First-principles data

ordered ZrGe0.5Si0.5O4 (space group I-4) (+2.4% uniaxial strain along [110]) was studied in PW91, where its E_strain equals 4.951 meV/atom and its uniaxial stress σ (positive in tension) equals 6.272 GPa.